Calculated properties

Task: estimate the DFT (r2SCAN) result for the (110) surface of TiHfCN in P4/mmm (6.6 Å film).
Answer: γ_surf 1.70 J/m^2

Q: What does hybrid DFT (HSE06) give for the (101) surface of SrMnSb2 in P4/nmm (12.2 Å film) (remark: not the ground state; doubtful: it includes the strain energy of another functional's geometry)?
A: The γ_surf is 0.84 J/m^2.

Q: What does PET-OMAD-S (machine-learned potential) give for a (112̄0)-oriented trigonal RuNb₂ surface in No. 164 (thickness t = 6.7 Å)?
A: The γ_surf is 2.45 J/m^2.

Task: estimate the DFT (PBEsol) result for the (10-10) surface of KBiTe2 in R-3m (5.2 Å film).
Answer: γ_surf 0.50 J/m^2